First-principles data

crystal; symmetry; case; theory; remark; smallest B-As bond distance at the B core [Å]; max. B-As bond length, B core [Å]
BAs; F-43m; 30-degree Shockley partial, Burgers vector 1/6⟨112⟩, line along ⟨110⟩, glide plane (111), core structure: shuffle set, without the glide set's core column, dipole array with cores 16 Å apart; r2SCAN; not checked against measurements; 2.01; 2.15